First-principles data

crystal & space group & method & remark & mixing enthalpy with respect to F-43m AlP and F-43m AlSb [meV per atom] \\
\hline
Al2SbP & P-4m2 & PBEsol & - & 70.39 \\
Al6Sb5P & Cm & HSE03 & doubtful: it includes the strain energy of another functional's geometry & 26.77 \\